First-principles data

## C$_3$Lu$_2$MnV in Cm, element: Mn
r2SCAN meta-GGA results
Mn EFG V$_{zz}$: -6.63 10²¹ V/m²
asymmetry parameter of the electric field gradient at the manganese site: 0.05
quadrupole coupling constant (QCC) of manganese-55: 52.93 MHz
ν$_{NQR}$ (⁵⁵Mn, highest-frequency line): 15.87 MHz